First-principles data

r2SCAN run on orthorhombic V3CoB2 in No. 25 finished: magnetic moment per atom = 0.36 μB/atom